Q: What does HSE06 give for LuAuO (No. 129)?
A: The calculated band gap is 0.00 eV.

Task: estimate the HSE06 result for SrTa2V2O11 (Cm).
Answer: calculated band gap 4.22 eV

Q: What does r²SCAN give for ZnCo(SeO3)2 (No. 5)?
A: The calculated band gap is 2.01 eV.

Task: estimate the r2SCAN+rVV10 result for PrZrAs (I4/mmm) (remark: 4f levels left out).
Answer: calculated band gap 0.00 eV

Task: estimate the HSEsol result for SrH2 (No. 225).
Answer: calculated band gap 1.49 eV

Task: estimate the HSE06 result for BaMgZnAs2 (No. 131).
Answer: calculated band gap 0.89 eV

Task: estimate the r²SCAN result for Mg2AlCr3Te8 (No. 115).
Answer: calculated band gap 0.00 eV

Q: What does DD-RSH-CAM give for BeAl2S4 (No. 62)?
A: The calculated band gap is 4.27 eV.

Task: estimate the PBE result for Lu3Zn2F13 (No. 12).
Answer: calculated band gap 5.45 eV

Q: What does GW (G0W0@r2SCAN) give for RbLiSiP2 (No. 93)?
A: The calculated band gap is 2.50 eV.

Task: estimate the r2SCAN+U result for Ba2LuUO6 (Fm-3m).
Answer: calculated band gap 2.89 eV

Task: estimate the HSE06 result for Cs2TeI4Br2 (No. 139).
Answer: calculated band gap 1.85 eV

Experimentally, HgGa2S4 (I-4) has a band gap of 2.84 eV (single crystal, photoelectric measurements).
Task: estimate the HSE06 result for defect chalcopyrite HgGa2S4 (No. 82).
Answer: calculated band gap 2.66 eV

Task: estimate the HSE06 result for beta-HgO2.
Answer: calculated band gap 1.80 eV

Task: estimate the DD-r2SCANH with spin-orbit coupling result for KAsO3 (No. 60).
Answer: calculated band gap 7.70 eV

Task: estimate the HSE06 result for YbMg2Sb2 (P-3m1).
Answer: calculated band gap 0.84 eV